fluorite-type CoSi2, (111) surface plane, 9.3 Å thick layer
functional: LDA
remark: doubtful: it includes the strain energy of another functional's geometry
surface energy σ: 1.87 J m-2

VHfO4 in P-421m, #113, (100) surface plane, 9.3 Å thick layer
functional: GGA-PBEsol
surface energy σ: 0.93 J m-2

ordered Sn0.8Ge0.2Se0.2Te0.8 in R3m, #160, (11-20) surface plane, 4.4 Å thick layer
functional: PET-OMAD-S (machine-learned potential)
surface energy σ: 0.25 J m-2

AlN, (10-10) surface plane, 16.2 Å thick layer
functional: r²SCAN
surface energy σ: 2.45 J m-2

β-Ga2O3 in C2/m, (100) surface, 11.9 Å film
functional: PET-OMat-S (machine-learned potential)
surface energy σ: 0.45 J m-2

ZrTiGe2Si2 in F222, (110) surface, 4.3 Å film
functional: PET-MAD-S 1.6 (machine-learned potential)
surface energy σ: 1.13 J m-2

Si3Ge2C3 in Fmm2, (110) surface, 4.7 Å film
functional: PET-OMAD-S (machine-learned potential)
surface energy σ: 1.32 J m-2

AlGa2Sb3 in Imm2, #44, (100) surface plane, 4.3 Å thick layer
functional: rVV10
remark: doubtful: it includes the strain energy of another functional's geometry
surface energy σ: 0.53 J m-2

GeSiC in P3m1, (11-20) surface, 9.9 Å film
functional: LDA
remark: doubtful: it includes the strain energy of another functional's geometry
surface energy σ: 1.15 J m-2

CuBa2O3 in Immm, #71, (010) surface plane, 4.1 Å thick layer
functional: PBE+D3(BJ)
remark: doubtful: it includes the strain energy of another functional's geometry
surface energy σ: 0.83 J m-2

CuO in P42/mmc, #131, (101) surface plane, 10.1 Å thick layer
functional: GGA-PBE
remark: doubtful: it includes the strain energy of another functional's geometry
surface energy σ: 0.84 J m-2

ordered Mg0.25Cd0.25Zn0.5O in Amm2, #38, (010) surface plane, 3.9 Å thick layer
functional: LDA
surface energy σ: 2.89 J m-2